First-principles data

| compound | symmetry | case | theory | remark | result |
|---|---|---|---|---|---|
| zinc-blende ZnSe | F-43m | interstitial Ta | DD-RSH-CAM | a lower state may be missing; spin-orbit coupling matters here, and is left out; less sure for a partly filled d or f shell; this method missed its lab check | (+3/+2) thermodynamic transition level above the valence band edge 0.61 eV; (+3/+2) thermodynamic transition level below the conduction band edge 2.48 eV; (+2/+1) thermodynamic transition level above the valence band edge 2.46 eV; (+2/+1) thermodynamic transition level below the conduction band edge 0.63 eV |
| interstitially dissolved oxygen at the asymmetric 77° boundary between (9 -5 -4 -3) and (-3 8 -5 -7) facing planes in hcp ruthenium | - | site ranked 22 of 116 from the most stable by a learned potential, 1.09 solute atoms per nm² | r2SCAN | not checked against measurements | energy of segregation from the most favorable bulk Ru site (negative for exothermic segregation) -1.64 eV |
| m-ZrO2(-111) fluorinated to 18.0 F per nm² | - | ligand transfer F* + TiCl4 → Cl* + TiFCl3, which hands Cl to a top Zr atom (originally bonded to 5 F and 3 O), 1.33 nm² cell | HSE06-D3(BJ)//r2SCAN+rVV10 | r2SCAN+rVV10 missed its lab check on barriers; a higher saddle may lie on the way; a lower path may exist; other bonds change too; the product has a lower form; the starting site has a lower form; the surface is metastable, as it has a lower form | overall activation barrier including product desorption (maximum energy increase from any state to a subsequent one) 2.02 eV |
| gaseous SiI2 | - | name: diiodosilylene | binary-encounter-Bethe (BEB) theory on Hartree-Fock orbitals with an ωB97M-V threshold | not checked against measurements | total cross section for ionization by electron impact at 10 eV 0.308 Å²; total cross section for ionization by electron impact at 12 eV 1.73 Å²; total cross section for ionization by electron impact at 15 eV 4.63 Å²; total cross section for ionization by electron impact at 20 eV 8.32 Å²; total cross section for ionization by electron impact at 30 eV 12.2 Å²; total cross section for ionization by electron impact at 50 eV 14.1 Å² |
| P substituting for Al at the Σ7 (321)[-111] symmetric tilt grain boundary in CsCl-type RuAl | - | one solute atom per 1.00 nm² | RPBE | not checked against measurements | solute segregation energy to the energetically preferred site from a substitutional site in bulk RuAl (negative if bound) -0.57 eV |
| α-cristobalite SiO2(101) surface with 4.9 single silanol groups per nm² | - | C atom (in C2H6AlO; bonded to 2 H, C and Al) of the adsorbed product of the step O-AlEt2* + H2O → O-AlEt(OH)* + C2H6 (earlier: AlEt3 monomer binds at O-H and loses Et as C2H6), coverage 0.61 per nm² | r2SCAN ΔSCF on r2SCAN+rVV10 geometries | not checked against measurements; the product may have lower forms | XPS chemical shift of C 1s with respect to C bound to 2 H, C and Al in gaseous triethylaluminium -0.30 eV; initial-state part of the C 1s shift (relative to C bonded to 2 H, C and Al in gaseous AlEt3) 0.12 eV; final-state (screening) part of the C 1s shift (relative to C bonded to 2 H, C and Al in gaseous AlEt3) -0.42 eV |
| a-InGaZnO4 (low density, 5.24 g/cc) | - | O atom (neighbours Zn at 1.95 Å (which has 4 O), Zn at 1.95 Å (4 O), In at 2.16 Å (5 O), In at 2.29 Å (4 O); 4.57 Å from the defect) at an O vacancy holding one H (charge 0; as H on metal; the missing O was bonded to 1 In, 1 Ga and 1 Zn; nearest metals Zn at 1.9 Å, In at 2.3 Å, Ga at 3.2 Å, In at 3.7 Å and In at 3.8 Å) | r2SCAN | not checked against measurements; a learned potential made the glass; it may ionize in a larger cell; this form is never the stable one in HSE06 | one-third of the trace of the ¹⁷O hyperfine tensor -97.0 MHz; smallest-magnitude ¹⁷O A-tensor principal component -95.0 MHz; ¹⁷O hyperfine tensor eigenvalue of second-largest magnitude -96.0 MHz; ¹⁷O hyperfine principal value (largest in magnitude) -99.0 MHz |
| reaction Co(iPr-dad)2* → Co(CH3CH(CH3)NCHCNCH(CH3)CH3)(iPr-dad)* + H* on Co/Si-terminated CoSi(100) precovered with 20.5 Co per nm² | - | 1.56 nm² cell, iPr-dad: 1,4-diisopropyl-1,4-diazabutadiene | rev-vdW-DF2 | this method missed its lab check on clean surfaces' barriers; a structure isn't fully relaxed | TS energy vs. gas-phase reactant -3.26 eV |
| an N vacancy with added H near the interface of pseudomorphic Al0.25Ga0.75N on GaN(0001) | - | 1.6 Å into the GaN from interface 1, the Ga face, (0001), of GaN against Al0.25Ga0.75N | HSE06 | one site in one model; its depth differs with its charge; not checked against measurements | energy required to remove the H atom to a free neutral atom at fixed defect charge +1 1.21 eV |
| dissociation of adsorbed CH2NH2 into adsorbed CH2 and NH2 on the Si-terminated NbSi2(10-12) surface | - | - | harmonic transition-state theory on rev-vdW-DF2 | this method missed its lab check on barriers | log10(k_f/s⁻¹) at 200 °C 0.9; log10(k_f/s⁻¹) at 300 °C 3.2; log10(k_f/s⁻¹) at 400 °C 4.8; log10 of the reverse rate constant in s⁻¹ at 300 °C, per site at unit coverages -6.1 |
| two-atom system of uncharged Mn and Lu in free space | - | lowest electronic state found, head-on collision, by centre-of-mass energy | scalar-relativistic CCSD(T) | not checked against measurements | distance of closest approach at 1 eV 2.113 Å; distance of closest approach at 30 eV 1.277 Å; distance of closest approach at 100 eV 1.035 Å; distance of closest approach at 300 eV 0.832 Å |
| Si0.5Ge0.5(100)-(2×1), with one H on each dimer atom | - | etch step (*Ge)(*GeH)(*Si)SiH + H2O(g) → (*Ge)(*GeH)(*Si)Si(OH) + H2(g) (H2O replacing H), at a site where one Si atom starts bonded to H at 1.49, Si at 2.36, Ge at 2.40, Ge at 2.45 Å, 1.22 nm² cell | r2SCAN+rVV10 | not checked against measurements; one random arrangement of the alloy | ΔE_ads before reaction (negative if bound) -0.25 eV; reaction energy from the separated reactants to the separated products -0.62 eV; E(adsorbed products) − E(separated reactants) -0.68 eV; ΔE_des of the gaseous product 0.06 eV |